According to HSE06 on r2SCAN geometries, a Zn atom (bonded to 5 O; 3.88 Å from the defect) at an O vacancy (charge 0; the missing O was bonded to 4 Zn; nearest metals Zn at 1.4 Å, Zn at 1.6 Å, Zn at 1.7 Å, Zn at 2.3 Å and Zn at 3.1 Å) in amorphous In-Zn mixed oxide with a molar In-to-Zn ratio of 1:2 (remark: such values missed their lab check; a learned potential made the glass) has a ⁶⁷Zn quadrupole coupling constant (C_Q) of -11.0 MHz. At the harmonic transition-state theory on r2SCAN+rVV10//rev-vdW-DF2 level, the reaction AlH3(N(CH3)3)* → AlH3* + N(CH3)3* on Al-terminated Al3Ta(110) precovered with 15.1 F per nm² (1.4 nm² cell) (remark: the same calculation in rev-vdW-DF2 missed its lab check on clean surfaces' barriers; the surface itself rearranges; the layer rearranges into a lower form than its reference; an adsorbed state may be short-lived; the layer has a lower arrangement that the search missed; counts from the reactant's rearranged layer; the top may be too high, as its layer is in a higher form than the reactant's; the search may have missed a lower arrangement of the layer; may include a further rebuilding of the surface; only an estimate, as no saddle converged; may be too fast, as any rise to the separated fragments isn't counted) shows a log10 k_f(200 °C) in s⁻¹ of 6.9, a log10 k_f(300 °C) in s⁻¹ of 8.3 and a log10 k_f(400 °C) in s⁻¹ of 9.2. At the r2SCAN level, RuSi [Pm-3m] (in compression along [110], other stresses relaxed) (remark: run without spin, though a magnetic state lies lower at the highest stress; past the first instability in r2SCAN) shows a stiffness of the softest long-wavelength acoustic mode at 10% compressive strain of 72.6 GPa and a stiffness of the softest long-wavelength acoustic mode at 12% compressive strain of 20.8 GPa. According to r2SCAN+rVV10, (allyl)(cyclopentadienyl)palladium adsorbed on bare Cu(111) (coverage 1.14 per nm², intact) (remark: partly dissociated, with a bond stretched by over 18%) has a largest C-C bond length change, adsorbed minus free molecule of 0.062 Å and a largest C-H bond length change upon adsorption of 0.041 Å. At the r2SCAN+rVV10 level, the reaction Si-C + HCl → Si-Cl + H-C of one molecule with one Si-C bond in hydrogen-free silicon oxycarbide glass with 9 atomic percent carbon (simulated as Si42C10O64) (at one 1.89 Å bond picked as typical, with the attacked Si bonded to 3 O and 1 C, and the leaving C to 4 Si at angles of 107°, 114° and 117° to the bond, in the product) (remark: the glass is a bond-switching model) shows a distance between the attacked Si and the leaving C of 3.10 Å, an interatomic distance from the attacked Si center to the Cl of the reacting molecule of 2.12 Å, a r(Cl_mol···H_transferred) of 2.43 Å and an interatomic distance between the departing C and the migrating H of 1.08 Å. At the ωB97X-D3(BJ) level, the reaction of HfH3I with H2 to form HfH4 and HI in the gas phase shows a reaction entropy ΔS_r (298 K, 1 bar) of 8.9 J/(mol K) and a zero-point energy correction to the reaction enthalpy of -0.3 kJ mol⁻¹. At the r2SCAN with semicore states level, an O atom (bonded to 3 In at 2.09 to 2.15 Å) in amorphous In-Ga mixed oxide with a molar In-to-Ga ratio of 3:1 (defect-free, quenched sample 5) (remark: such values missed their lab check; a learned potential made the glass) shows a C_Q (e²qQ/h) of ¹⁷O of 4.83 MHz. According to HSE06 on r2SCAN geometries, a Ga atom (with a share of the trapped electrons; neighbours O at 1.90, 1.94, 1.96 and 2.14 Å; nearest metal In at 2.60 Å; 2.17 Å from the defect) at an O vacancy with one H 2.3 Å away (charge -1; as H on metal; the missing O was bonded to 2 In and 2 Ga; the metals nearest to the vacant site are In at 1.8 Å, Ga at 2.2 Å, In at 2.4 Å, Ga at 2.4 Å and In at 2.8 Å) in a-InGaZnO (In:Ga:Zn = 3:2:1) (remark: such values missed their lab check; a learned potential made the glass; metals trap two of the electrons, and in HSE06 such forms are almost never as stable as charge +1; the sign means little, as η is near 1) has a NQCC C_Q for Ga-71 of -16.4 MHz and a quadrupolar asymmetry parameter η_Q of 0.94.